[PBEsol on r2SCAN geometries] MoP (molybdenum phosphide) in P-6m2, Mg(Mo) (remark: not checked against measurements): Mg impurity formation energy, referenced to bulk Mg and bulk Mo = 1.77 eV
[r²SCAN] HfC in Fm-3m, Ga on C's site (remark: not checked against measurements): heat of solution of gallium (references: bulk Ga, diamond-phase carbon) = 4.12 eV
[PBEsol on r2SCAN geometries] TiAlN2 (titanium aluminum nitride) in I41/amd, Ta(Al), chemically ordered alloy (remark: not checked against measurements): Ta impurity formation energy, referenced to bulk Ta and bulk Al = -0.34 eV
[r²SCAN] Mo-Al compound Mo3Al in Pm-3n, C trapped at a vacancy of Mo, C adjacent to 4 Mo and 2 Al, including the cost of creating the vacancy, diamond as C source, elemental reservoir for the removed Mo (remark: not checked against measurements): solution energy without ZPE correction = 4.17 eV
[r2SCAN+rVV10 on rescaled r2SCAN geometries] IrO2 in P42/mnm, interstitial B, most stable site, B next to 4 O, B taken from α-rhombohedral B (remark: not checked against measurements): solution energy without ZPE correction = -0.53 eV
[optB86b-vdW on r2SCAN geometries] TiB2 (titanium boride) in P6/mmm, Ga(B) (remark: not checked against measurements; may not be converged with the cell's size): Ga impurity formation energy, referenced to bulk Ga and bulk B = 4.14 eV
[PBEsol on r2SCAN geometries] Ni-Al compound Ni2Al3 in P-3m1, Ge(Al), most favorable crystallographically distinct site (remark: not checked against measurements): Ge impurity formation energy, referenced to bulk Ge and bulk Al = 0.28 eV
[r²SCAN] Ru-Al compound RuAl in Pm-3m, La(Ru), rich limits from the elemental reference phases or the onset of spontaneous vacancy formation, neglecting secondary compound phases (remark: not checked against measurements): La impurity formation energy in the Ru-rich limit, referenced to bulk La = 2.95 eV, La impurity formation energy in the Al-rich limit, referenced to bulk La = 1.53 eV
[r²SCAN] Co atom dissolved interstitially in amorphous TeO2, q = +3 e, Fermi level in mid-gap, arithmetic mean over the global-minimum sites of the cells (remark: not checked against measurements; a learned potential made the glass): solution energy with bulk cobalt as the reference state = 0.61 eV, solution energy relative to an isolated Co atom = -4.01 eV
[r2SCAN+rVV10 on rescaled r2SCAN geometries] TiSi2 (titanium silicide) in Cmcm, S trapped at a vacancy of Ti, S coordinated by 8 Si, vacancy formation energy included, S referenced to S2 gas and removed Ti to elemental Ti (remark: not checked against measurements): solution energy without ZPE correction = 4.03 eV, energy of solution corrected for zero-point vibrations using r2SCAN frequencies = 4.05 eV
[PBE0-D3(BJ) on r2SCAN+rVV10 geometries] TiO2 glass, one N2 molecule, most stable location in one simulation box, center-to-nearest-atom distance in undisturbed glass: 2.24 Å, shortest contact: N···Ti 2.36 Å (remark: not checked against measurements; a learned potential made the glass; bonds of the glass change): energy of solution from the gas phase (negative if energetically favourable) = 1.38 eV
[RPBE on r2SCAN geometries] Rh-Al compound RhAl in Pm-3m, La(Rh), rich limits from the elemental reference phases or the onset of spontaneous vacancy formation, neglecting secondary compound phases (remark: not checked against measurements; may not be converged with the cell's size): La impurity formation energy in the Rh-rich limit, referenced to bulk La = 5.48 eV, La impurity formation energy in the Al-rich limit, referenced to bulk La = 3.90 eV
[r²SCAN] Ta4N5 (tantalum nitride) in I4/m, Be(N), most favorable crystallographically distinct site (remark: not checked against measurements): E_sol(Be) vs. bulk Be and N2 = 3.30 eV
[r²SCAN] CoSi2 in Fm-3m, interstitial In (remark: not checked against measurements; it pushes an atom of Si off its site): E_sol(In) vs. bulk In = 3.38 eV
[HSE06 on r2SCAN geometries] atomic Y incorporated interstitially in a-C:H ([H] = 36 at.%), q = +1 e, Fermi level in mid-gap, arithmetic mean over the global-minimum sites of the cells (remark: not checked against measurements; the glass is a bond-switching model; the glass settled further in some cells): solution energy relative to an isolated Y atom = -3.99 eV
[r²SCAN] ScAl in Pm-3m, Be on Sc's site, rich limits set by the pure elements or spontaneous vacancies, ignoring other compounds (remark: not checked against measurements; may not be converged with the cell's size): Be impurity formation energy in the Sc-rich limit, referenced to bulk Be = 1.70 eV, Be impurity formation energy in the Al-rich limit, referenced to bulk Be = 0.71 eV